Computed values

one F atom replacing one O atom in a-InGaZnO4, 3-fold O site, pre-defect bonds to In of 2.05/2.06/2.12 Å / hybrid DFT (HSE06) (remark: a learned potential made the glass; not checked against measurements; one site in one model; includes a lasting rearrangement of the glass) / transition level ε(+/−) measured down from the CBM -1.15 eV